1. gas-phase reaction GaH2(tBu) → GaH3 + Me2C=CH2: r2SCAN-D4//PBE0-D3(BJ) (remark: the same calculation in ωB97M-V missed its lab check) ΔH‡_298K for a single step 115.4 kJ/mol
2. reaction of TiF4 with HCl to form TiClF3 and HF in the gas phase: PBE0-D3(BJ)//ωB97X-D3(BJ) (remark: the same calculation in ωB97M-V missed its lab check on activation energies) enthalpy barrier at 298 K with respect to the free reactants on the singlet potential energy surface 42.8 kJ/mol